{"formula": "O vacancy near the interface of nitrided SiO2 on 4H-SiC(11-20)", "case": "d = 2.0 Å from interface 1 into a-SiO2, local coordination 2 × Si", "xc": "r2SCAN", "remark": "one site in one model; one charge is only metastable; the same calculation in HSE06 missed its lab check", "transition level above valence band of 4H-SiC (+2/0) [eV]": -0.53, "transition level above valence band of 4H-SiC (+1/0) [eV]": -1.13}
{"formula": "C at an interstitial site near the interface between (0001)-oriented 4H-SiC and its Al2O3 overlayer", "case": "2.8 Å into the amorphous Al2O3 from interface 1, the Si face, (0001), of 4H-SiC against Al2O3, bonded to 1 Al + 2 O at charge +2, bonded to 2 Al + 1 H + 1 O at charge -2", "xc": "r2SCAN", "remark": "one site in one model; its rebonding leaves an atom further out short of a bond; the defect moves or rebonds away from this site; its depth differs with its charge; the same calculation in HSE06 missed its lab check", "transition level above valence band of 4H-SiC (+2/0) [eV]": 0.55}